Computed values

formula; symmetry; system; functional; remark; result; lab value
Cd2SiGeP3Sb; P1; on the lattice of Cd2SiGeP3As; hybrid DFT (HSE06); -; calculated energy band gap 1.38 eV; -
Mn3Au5; P4/mmm; -; DFT-PBEsol; -; mean atomic volume 15.9 Å^3/atom; -
Ti2TaRu; Ama2; -; SevenNet-0 (machine-learned potential); -; bulk modulus B 185 GPa; -
PbSiN2; I-42d; -; SCAN+rVV10; -; formation energy from the elements -0.49 eV per atom; -
Hg5ZnS2Te4; P3m1; -1% uniaxial strain along [1-100]; DFT (r2SCAN); -; avg. transverse strain εT 0.356 %; -
SbGaO3; Pnma; on the lattice of SbInO3; hybrid DFT (HSE06); -; "E_onset (α = 10 μm⁻¹) 3.652 eV; R at 589 nm 16.25 %; 589 nm refractive index 2.351; extinction coefficient k at 589 nm 0.000; 193 nm refractive index 2.381; extinction coefficient k at 193 nm 0.911"; -
IrNiCuAl; Pmmm; -; optPBE-vdW; without LO-TO splitting; highest-frequency Γ mode without LO–TO splitting 303 1/cm; -
Zr2Sn2PtSe10; P3m1; -; DFT (r2SCAN); -; calculated energy band gap 0.22 eV; -
ordered MgSe0.8Te0.2; R3m; -; hybrid DFT (HSE06); -; calculated energy band gap 2.39 eV; -
alpha-cristobalite GeO2; P41212; -; hybrid DFT (HSE06); doubtful: two programs disagree under PBEsol; Poisson's ratio νH in the Hill approximation 0.021; GeO2 (amorphous): Poisson's ratio = 0.209 (298 K)
CaCoPd2Ga4; R-3m; -; SevenNet-0 (machine-learned potential); -; bulk modulus B 81 GPa; -
Ge8H19AlCl2N2; P21; -; HSE06+D3; -; average first-shell bond length around the Ge site 1.658 Å; -
ordered Zr0.25Ti0.75Se3; Cm; +1% uniaxial strain along [100]; HSE06+D3; -; mean atomic volume 22.5 Å^3/atom; -
HfSnS2Te2; Imma; -; DFT (r2SCAN); -; density of electronic states g(E) within roughly 0.4 eV on either side of the Fermi level 0.261 states/eV per atom; -
Cu3CS4; I-42m; -; PET-OMat-S (machine-learned potential); -; "Voigt–Reuss–Hill shear modulus 37.97 GPa; polycrystalline Young's modulus (Hill) 100.9 GPa; second-order elastic constant C11 131.1 GPa; second-order elastic constant C12 83.15 GPa; second-order elastic constant C13 80.40 GPa; second-order elastic constant C33 133.2 GPa"; -
BaAu2SiS3Se; P1; -; MACE-MPA-0 (machine-learned potential); -; "Voigt–Reuss–Hill shear modulus 6.28 GPa; polycrystalline Young's modulus (Hill) 17.00 GPa; Poisson's ratio νH in the Hill approximation 0.352; vL (polycrystal) 2.212 km/s; transverse wave speed cT in a polycrystalline solid 1.057 km/s; Debye characteristic temperature from elastic data 117.8 K"; -